Calculations on a 2D form of Sb4Se3S3 with PET-OMat-S (machine-learned potential) yield an enthalpy of formation of -0.24 eV/atom.